La4IrCu2Si3HCl (P3m1)
functional: DFT-PBEsol
bulk modulus B$_0$: 77 GPa